Simulation summary

Q: What does DFT (PBEsol) give for IrCo4Pt in P-3m1?
A: The magnetic moment is 1.19 μB per atom.

Q: What does r²SCAN+rVV10 give for YNiF₅(100) surface in C2/c, No. 15 (8.1 Å thick layer) (remark: not the ground state)?
A: The magnetic moment is 0.29 μB per atom.

Q: What does TM give for the (100) surface of rubidium tetrachlorochromate(II) in I4/mmm, No. 139 (12.4 Å thick layer)?
A: The magnetic moment is 0.57 μB per atom.

Q: What does HISS give for the (110) surface of Co2Pt in I4/mmm (7.4 Å film)?
A: The magnetic moment is 1.57 μB per atom.